First-principles data

Q: What does LDA give for InGaPAs in P-4m2 ((001) plane strained biaxially by -0.75%)?
A: The lowest optical phonon at the zone centre (negative if imaginary) is 47.57 cm⁻¹.

Task: estimate the PBEsol result for LiAuSe in P63/mmc (same cell size and shape as LiAuTe).
Answer: lowest optical phonon at the zone centre (negative if imaginary) -111.2 cm⁻¹

Task: estimate the PBEsol result for a two-dimensional (2D) nanosheet of cobalt chloride.
Answer: lowest optical phonon at the zone centre (negative if imaginary) 154.7 cm⁻¹

Task: estimate the PBE result for rock-salt TiN in Fm-3m (+2% uniaxial strain along [001]).
Answer: lowest optical phonon at the zone centre (negative if imaginary) 448.0 cm⁻¹

Task: estimate the EAM (force field) result for FeCo2Pd4 in R-3m.
Answer: lowest optical phonon at the zone centre (negative if imaginary) 45.26 cm⁻¹

Task: estimate the PBE result for a sheet of CrS2.
Answer: lowest optical phonon at the zone centre (negative if imaginary) 260.1 cm⁻¹

Q: What does PBEsol give for a two-dimensional (2D) nanosheet of cadmium chloride?
A: The lowest optical phonon at the zone centre (negative if imaginary) is 124.9 cm⁻¹.

Task: estimate the PET-OMAD-S (machine-learned potential) result for zinc silicon nitride in P3m1 ((0001) plane strained biaxially by +3.6%).
Answer: lowest optical phonon at the zone centre (negative if imaginary) 93.53 cm⁻¹

Q: What does PBE give for GaAlAsSb in R3m?
A: The lowest optical phonon at the zone centre (negative if imaginary) is 55.90 cm⁻¹.

Q: What does r²SCAN give for HZO in P-4m2?
A: The lowest optical phonon at the zone centre (negative if imaginary) is 78.25 cm⁻¹, the mean electronic relative permittivity is 4.902, the long-wavelength refractive index (mean over directions) is 2.214 and the birefringence (extraordinary less ordinary index) is -0.120.

Task: estimate the PBEsol result for titanium monosulfide in P-6m2 (+2% strain applied along the [0001] axis).
Answer: lowest optical phonon at the zone centre (negative if imaginary) 327.4 cm⁻¹

Q: What does MACE-MPA-0 (machine-learned potential) give for HfZr2TiSi4 in Pm?
A: The lowest optical phonon at the zone centre (negative if imaginary) is 111.7 cm⁻¹.

Q: What does r²SCAN give for Ti3VSi2Ge2 in Pmmm (under 12 GPa pressure)?
A: The lowest optical phonon at the zone centre (negative if imaginary) is 83.85 cm⁻¹.

Q: What does PBEsol give for MgInAlO4 in R3m?
A: The lowest optical phonon at the zone centre (negative if imaginary) is 118.1 cm⁻¹, the mean electronic relative permittivity is 3.642, the long-wavelength refractive index (mean over directions) is 1.908 and the birefringence (extraordinary less ordinary index) is -0.092.

Task: estimate the SevenNet-l3i5 (machine-learned potential) result for GeSnO4 in Cmmm (+3% uniaxial strain along [010], other dimensions held).
Answer: lowest optical phonon at the zone centre (negative if imaginary) 129.5 cm⁻¹

Q: What does PBE give for magnesium metavanadate in C2/m (under 10 GPa pressure)?
A: The lowest optical phonon at the zone centre (negative if imaginary) is 136.5 cm⁻¹, the mean electronic relative permittivity is 4.508 and the long-wavelength refractive index (mean over directions) is 2.123.

Q: What does EAM (force field) give for Co5Ni2Cu in P3m1?
A: The lowest optical phonon at the zone centre (negative if imaginary) is 50.32 cm⁻¹.

Q: What does PBEsol give for Li2TaPO6 in R3?
A: The lowest optical phonon at the zone centre (negative if imaginary) is 186.2 cm⁻¹, the mean electronic relative permittivity is 4.662, the long-wavelength refractive index (mean over directions) is 2.159 and the birefringence (extraordinary less ordinary index) is 0.037.

Task: estimate the PBE result for AlGa in P4/mmm (under 8 GPa pressure).
Answer: lowest optical phonon at the zone centre (negative if imaginary) 158.3 cm⁻¹

Task: estimate the PBEsol result for SnSiO4 in F-43m (same cell size and shape as TiSiO4).
Answer: lowest optical phonon at the zone centre (negative if imaginary) -213.7 cm⁻¹, mean electronic relative permittivity 2.151, long-wavelength refractive index (mean over directions) 1.467 and birefringence (extraordinary less ordinary index) 0.000

Task: estimate the PBE result for CdZnSSe in P3m1.
Answer: lowest optical phonon at the zone centre (negative if imaginary) 45.16 cm⁻¹

Task: estimate the PET-OMat-S+D3(BJ) (machine-learned potential) result for selenium in P3121.
Answer: lowest optical phonon at the zone centre (negative if imaginary) 114.3 cm⁻¹

Task: estimate the rev-vdW-DF2 result for a two-dimensional (2D) nanosheet of WSeTe (biaxially strained in plane by +4.8%).
Answer: lowest optical phonon at the zone centre (negative if imaginary) 130.9 cm⁻¹

Task: estimate the SevenNet-0 (machine-learned potential) result for MgCdZn2S4 in Cm.
Answer: lowest optical phonon at the zone centre (negative if imaginary) 59.39 cm⁻¹

Task: estimate the GFN1-xTB (tight binding) result for Ga3Al4As7 in R3m (R3m ordering, 29% unlike pairs).
Answer: lowest optical phonon at the zone centre (negative if imaginary) 28.69 cm⁻¹

Q: What does PBE give for HfNiGe in F-43m?
A: The lowest optical phonon at the zone centre (negative if imaginary) is 190.7 cm⁻¹.

Task: estimate the MACE-MPA-0 (machine-learned potential) result for Ba4Zr3SnO12 in P4/mmm (+2% biaxial strain in the (001) plane, other dimensions held).
Answer: lowest optical phonon at the zone centre (negative if imaginary) 47.81 cm⁻¹

Task: estimate the LDA result for a two-dimensional (2D) nanosheet of PtAsF (+3% in-plane uniaxial strain perpendicular to the shortest lattice vector).
Answer: lowest optical phonon at the zone centre (negative if imaginary) 183.1 cm⁻¹

Q: What does PET-OMAD-S (machine-learned potential) give for α-molybdenum diboride ((0001) plane strained biaxially by -1%)?
A: The lowest optical phonon at the zone centre (negative if imaginary) is 316.0 cm⁻¹.

Task: estimate the MACE-MPA-0 (machine-learned potential) result for ZrPCl in P-4m2.
Answer: lowest optical phonon at the zone centre (negative if imaginary) -67.36 cm⁻¹

Task: estimate the PET-OMat-S+D3(BJ) (machine-learned potential) result for GaSc5N6 in P-6m2.
Answer: lowest optical phonon at the zone centre (negative if imaginary) 123.7 cm⁻¹

Task: estimate the CHGNet 0.3.0 (machine-learned potential) result for KCdI3 in Pm-3m.
Answer: lowest optical phonon at the zone centre (negative if imaginary) -41.31 cm⁻¹